| formula | space group | system | method | remark | migration energy E_m within the (100) plane excluding ZPE [eV] | diffusion barrier in the (100) plane with r2SCAN zero-point correction [eV] |
|---|---|---|---|---|---|---|
| IrSi | Pnma | interstitial I diffusion, in its equilibrium configuration I kicks out a host Si atom and occupies its site | r2SCAN+rVV10 on rescaled r2SCAN geometries | not checked against measurements; the lowest interstitial has a host atom off its site, which may take a high barrier to reach; the small cell strains the interstitial, raising its energy; the small cell strains the saddle, raising its energy; a lower path may have been missed; reaching this path from the most stable site may cost more | 3.08 | 3.08 |